compound & symmetry & system & functional & S-wave velocity of the polycrystalline material [km s⁻¹] & Debye temperature derived from elastic moduli [K] & measured \\
\hline
Mg8Si3Ge & #221 & - & DFT (PBEsol) & 4.363 & 517.8 & - \\
In2Na2Se3S & #8 & - & PET-OMAD-S (machine-learned potential) & 2.237 & 260.0 & - \\
B4PAsSb2 & #121 & - & DFT (PBEsol) & 4.443 & 589.1 & - \\
GaIn2Cu3O6 & #12 & - & DFT (PBEsol) & 2.629 & 377.7 & - \\
ZnO & - & uniaxially strained by +0.75% along [0001] & DFT (PBEsol) & 2.643 & 389.6 & unstrained ZnO (wurtzite, P63mc): transverse speed of sound 2945 m/s, Debye temperature 416 K (extrapolated to 0 K) \\
Li8Se3S & #221 & - & PET-OMat-S (machine-learned potential) & 3.118 & 395.6 & - \\
SrBaTe2 & #123 & - & PET-OMAD-S (machine-learned potential) & 1.876 & 182.7 & - \\
L12 AuPd3 & - & - & PET-OMAD-S (machine-learned potential) & 1.680 & 228.7 & - \\
ZnK4AsP & #160 & - & DFT (PBE) & 1.931 & 194.3 & - \\
Al2GaP2Sb & #8 & - & DFT (PBEsol) & 3.292 & 383.8 & - \\
YSc2GaN4 & Cmmm & - & DFT (PBEsol) & 4.542 & 664.5 & - \\
Cd3SrO4 & #221 & - & DFT (PBEsol) & 2.783 & 384.6 & - \\
Al2RuCo & #123 & - & PET-OMAD-S (machine-learned potential) & 3.983 & 570.8 & - \\
KRbBr2 & #123 & - & PET-OMAD-S (machine-learned potential) & 1.531 & 151.4 & - \\
Zn4SO3 & P-43m & - & PET-OMAD-S (machine-learned potential) & 2.489 & 352.1 & - \\
AlGa2N3 & #119 & - & DFT (PBEsol) & 4.581 & 680.2 & - \\